trigonal Al$_8$N$_5$P$_3$ (P3m1) by DFT (LDA) (remark: doubtful: it includes the strain energy of another functional's geometry) => formation energy -1.0 eV/atom
tetragonal Au$_4$SbSn (P4/mmm) by DFT-PBEsol => lowest optical phonon at the zone centre (negative if imaginary) 21.45 cm⁻¹
InYSn2 (P4/mmm) by DFT (LDA) => lowest optical phonon at the zone centre (negative if imaginary) 75.73 cm⁻¹
rhombohedral Co$_3$IrZr$_2$ (R$\bar{3}$m) by DFT-HSE06 => calculated band gap 0.0 eV
triclinic Ag$_2$HgS$_2$SeSnTe (P1) by MACE-MPA-0 (machine-learned potential) => transverse speed of sound in a polycrystal 1.360 km/s, elastic Debye temperature 149.4 K
trigonal Al$_2$GeNi$_2$ (P$\bar{3}$m1) by BEEF-vdW => density of states within about 0.2 eV of the Fermi level 0.272 states/eV per atom
VFeO3 (R3c) by HSE03 => largest spin moment on one atom 4.139 μB, energy of mixing from Fe2O3 and V2O3 in the R-3c structure -173.4 meV/atom
MgPtSn (F-43m) by DFT (LDA) => formation energy -0.7 eV/atom
tetragonal AsLiO$_4$Zn (I$\bar{4}$) by DFT-r2SCAN => mean lattice thermal conductivity at 300 K 9.005 W/(m K), lattice thermal conductivity across the c axis at 300 K 7.316 W/(m K), lattice thermal conductivity along the c axis at 300 K 12.38 W/(m K), mean lattice thermal conductivity at 300 K with a single isotope of each element 9.121 W/(m K)
rhombohedral O$_{12}$PY$_6$ (R$\bar{3}$) by DFT (LDA) => volume 12 Å³/atom
trigonal ordered Ga$_{0.625}$In$_{0.375}$N (P3m1) by DFT-PBEsol (remark: without LO-TO splitting) => highest zone-center phonon frequency 706 cm-1
Sr2RuCuSi2 (P-4m2) by DFT-PBEsol => density of states within about 0.2 eV of the Fermi level 0.549 states/eV per atom, shear modulus (Hill average) 24.47 GPa, Young's modulus (Hill average) 57.71 GPa, elastic constant C11 85.26 GPa, elastic constant C12 9.43 GPa, elastic constant C13 21.66 GPa
ScPdZn (Cmcm) by DFT-r2SCAN => electron-phonon coupling constant λ 0.351, electrons' mean free path at 300 K 7.874 nm
Ti2Ge (P4/nmm) by DFT-r2SCAN => density of states within about 0.2 eV of the Fermi level 0.846 states/eV per atom, Drude plasma energy (mean over directions) 3.757 eV, Drude plasma energy (in the basal plane) 4.324 eV, Drude plasma energy (along c) 2.228 eV, resistivity times mean free path, ρλ (mean over directions) 11.89 10⁻¹⁶ Ω m², resistivity times mean free path, ρλ (in the basal plane) 8.999 10⁻¹⁶ Ω m²
hexagonal N$_6$Nb$_4$TaTi (P$\bar{6}$m2) by DFT-PBEsol => lowest optical phonon at the zone centre (negative if imaginary) 84.36 cm⁻¹, resistivity from phonons at 300 K (in the basal plane) 21.91 μΩ cm, resistivity from phonons at 300 K (along c) 27.35 μΩ cm, electron-phonon coupling constant λ 0.222, electrons' mean free path at 300 K 10.49 nm
triclinic HfInNb$_3$Pd (P1) by HSE12s => density of states within about 0.4 eV of the Fermi level 0.655 states/eV per atom
cubic CaF$_6$NaRb$_2$ (Fm$\bar{3}$m), under an applied pressure of 12 GPa by HISS (remark: doubtful: a missing or small moment may come from starting with too little spin, or none) => calculated band gap 0.0 eV
trigonal MnPb$_2$Sc$_3$ (P$\bar{3}$m1) by DFT-PBEsol => calculated band gap 0.0 eV
monoclinic CdCu$_2$Se$_2$SiTe$_2$ (C2) by DFT-PBEsol => formation energy -0.2 eV/atom
tetragonal CoRh$_5$ (P4/mmm) by optB88-vdW (remark: doubtful: it includes the strain energy of another functional's geometry) => formation energy 0.0 eV/atom
tetragonal Al$_4$Ir$_5$Ta (P4/mmm) by PET-OMAD-S (machine-learned potential) => shear modulus (Hill average) 119.6 GPa, Young's modulus (Hill average) 307.7 GPa, elastic constant C11 412.9 GPa, elastic constant C12 140.8 GPa, elastic constant C13 180.0 GPa, elastic constant C33 332.0 GPa
rhombohedral Al$_7$As$_3$P$_4$ (R3) by r2SCAN+SOC => formation energy -0.7 eV/atom
tetragonal MoNi$_2$Ru (P4/mmm) by DFT-HSE06 => bulk modulus 271 GPa
tetragonal GePW$_2$ (P4mm) by SOGGA11 => volume 15 Å³/atom